DFT results

[DD-PBE0 on HSE06 geometries] monoclinic zirconium oxide [P21/c, monoclinic], complex formed by a N-for-O substitution and a N-for-O substitution, charge -1, spin 1/2, on the O site with 4 Zr at a mean 2.21 Å and the O site with 4 Zr at a mean 2.21 Å, about Ci symmetry, nucleus: O with 4 Zr at 2.15 to 2.26 Å, 2.73 Å from the atom with the most spin, mean of 2 alike (remark: this charge is never the stable one): isotropic hyperfine interaction with the oxygen-17 nucleus = -0.87 MHz, anisotropic ¹⁷O hyperfine coupling constant b (A∥ = a + 2b) = -1.18 MHz, e²qQ/h for ¹⁷O = -0.73 MHz, local spin population from Voronoi analysis = 0.005 electrons
[HSE06] monoclinic hafnium dioxide, complex formed by a Ba-for-Hf substitution and a W-for-Hf substitution, charge +1, spin 1/2, about C1 symmetry, nucleus: O with 3 Hf at 2.01 to 2.88 Å, 1 O at 2.03 Å and 1 Ba at 2.45 Å, 2.03 Å from the atom with the most spin (remark: a lower, rearranged state exists): isotropic hyperfine interaction with the oxygen-17 nucleus = -66.9 MHz, anisotropic ¹⁷O hyperfine coupling constant b (A∥ = a + 2b) = -70.3 MHz, e²qQ/h for ¹⁷O = -5.84 MHz, η = 0.37, local spin population from Voronoi analysis = 0.413 electrons, N_s↑ − N_s↓ in the atom's PAW sphere = 0.011 electrons
[DD-PBE0 on HSE06 geometries] alpha-aluminium oxide [R-3c, rhombohedral], complex formed by a Ge-for-Al substitution and a Mg-for-Al substitution, charge -1, spin 1/2, about C3 symmetry, nucleus: O with 2 Al at 1.83 to 1.84 Å, 1 Ge at 2.02 Å and 1 Mg at 2.11 Å, 2.02 Å from the atom with the most spin, mean of 3 alike (remark: this charge is never the stable one): isotropic hyperfine interaction with the oxygen-17 nucleus = -55.9 MHz, anisotropic ¹⁷O hyperfine coupling constant b (A∥ = a + 2b) = -9.83 MHz, e²qQ/h for ¹⁷O = 3.38 MHz, local spin population from Voronoi analysis = 0.058 electrons
[PBEsol on HSE06 geometries] hexagonal lanthanum(III) oxide [P-3m1, trigonal], Ni-for-La substitution, charge -2, spin 1/2, about C1 symmetry, nucleus: O with 4 La at 2.32 to 2.69 Å, 3.36 Å from the atom with the most spin: isotropic hyperfine interaction with the oxygen-17 nucleus = -3.54 MHz, anisotropic ¹⁷O hyperfine coupling constant b (A∥ = a + 2b) = -2.38 MHz, e²qQ/h for ¹⁷O = -1.47 MHz, local spin population from Voronoi analysis = 0.017 electrons
[r2SCAN on HSE06 geometries] ordered Hf0.5Zr0.5O2 [Pc, monoclinic], Pt-for-Hf substitution, polar orthorhombic phase, Hf and Zr in alternate (001) planes, charge -1, spin 1/2, about C1 symmetry, nucleus: O with 2 Zr at 2.06 to 2.16 Å and 1 Hf at 2.10 Å, 2.63 Å from the atom with the most spin (remark: in a test radical the isotropic part was over 25% off the all-electron value): isotropic hyperfine interaction with the oxygen-17 nucleus = -28.5 MHz, anisotropic ¹⁷O hyperfine coupling constant b (A∥ = a + 2b) = -7.34 MHz
[HSE06] tetragonal rutile tin(IV) oxide, complex formed by a Ta-for-Sn substitution and a Zn-for-Sn substitution, charge 0, spin 1/2, about Cs symmetry, nucleus: O with 2 Sn at 2.14 to 2.17 Å and 1 Zn at 2.27 Å, with the most spin: isotropic hyperfine interaction with the oxygen-17 nucleus = -51.2 MHz, anisotropic ¹⁷O hyperfine coupling constant b (A∥ = a + 2b) = -133 MHz, e²qQ/h for ¹⁷O = -14.0 MHz, η = 0.37, local spin population from Voronoi analysis = 0.921 electrons, N_s↑ − N_s↓ in the atom's PAW sphere = 0.013 electrons
[r2SCAN on HSE06 geometries] MgO [Fm-3m], Ga on Mg's site next to Li on Mg's site, charge -1, spin 1/2, about C2v symmetry, nucleus: O with 5 Mg at 2.02 to 2.10 Å, 2.34 Å from the atom with the most spin, mean of 2 alike (remark: this charge is never the stable one; in a test radical the isotropic part was over 25% off the all-electron value): isotropic hyperfine interaction with the oxygen-17 nucleus = -125 MHz, anisotropic ¹⁷O hyperfine coupling constant b (A∥ = a + 2b) = -11.2 MHz
[PBEsol on HSE06 geometries] HfSiO4 [I41/amd], F on O's site next to a vacancy of O, charge 0, spin 1/2, about Cs symmetry, nucleus: O with 1 Si at 1.63 Å and 2 Hf at 2.13 to 2.24 Å, 2.97 Å from the atom with the most spin (remark: this charge is never the stable one): isotropic hyperfine interaction with the oxygen-17 nucleus = -7.70 MHz, anisotropic ¹⁷O hyperfine coupling constant b (A∥ = a + 2b) = -1.24 MHz, local spin population from Voronoi analysis = 0.013 electrons